DFT results

crystal, space group, case, functional, remark, result
tetragonal Ag2GaBS4, I-4, neutral Ag vacancy, r2SCAN+rVV10, -, change of the net moment by a vacancy 0.00 μB
rhombohedral Ba9Y2Si6O24, R-3, -, an optimally tuned hybrid (PBE-based), -, tuned share of exact exchange at short range 32.2 %; spread of the Wannier function that it's tuned on 1.06 Å²
Hf3PdC, Cmcm, -, DFT-r2SCAN, -, bulk modulus 166 GPa
orthorhombic SrCu2Al3, Cmcm, -, r2SCAN+rVV10, -, formation energy -0.34 eV per atom
orthorhombic LaSi2P6, Cmc21, (110)-oriented surface, DFT-r2SCAN, may be polar, surface energy 0.91 J/m²
tetragonal Ag2HgSiS4, I-42m, -, an optimally tuned hybrid (PBE-based), -, tuned share of exact exchange at short range 26.7 %; spread of the Wannier function that it's tuned on 2.16 Å²
monoclinic Ag2HgGeSe3S, Cm, -, "G0W0 from r2SCAN, before the exciton", -, "calculated band gap by G0W0, before the exciton 0.74 eV"
cubic NaSrZrSbO6, F-43m, -, DFT-r2SCAN, -, magnetic moment 0.00 μB per atom